Computed values

compound	system	method	remark	lower limit of log10 of the uptake rate on Mo(110) over that on fluorinated Si3N4 (250 °C)	lower limit of log10 of the uptake rate on Mo(110) over that on fluorinated Si3N4 (400 °C)	lower limit of log10 of the uptake rate on Mo(110) over that on fluorinated Si3N4 (550 °C)	upper limit of log10 of the uptake rate on Mo(110) over that on fluorinated Si3N4 (250 °C)	upper limit of log10 of the uptake rate on Mo(110) over that on fluorinated Si3N4 (400 °C)	upper limit of log10 of the uptake rate on Mo(110) over that on fluorinated Si3N4 (550 °C)
bare Mo(110) versus amorphous Si3N4 with 4.3 F and 4.3 NH per nm²	initial uptake of MoCl5 after the inhibitor aniline (100 Pa; a full layer wherever it stays), precursor at 10 Pa	transition-state theory on optB88-vdW//r²SCAN+rVV10 (no better than guessing on published processes)	r2SCAN+rVV10 missed its lab check on sticking probabilities; first steps on ideal surfaces, not a film's selectivity; one patch of a glass that a learned potential made; the limits are for a further step that takes 1 s or no time; the slab has a lower form; this approach missed its lab check on selectivity	0.2	-0.6	-0.6	3.1	3.4	1.5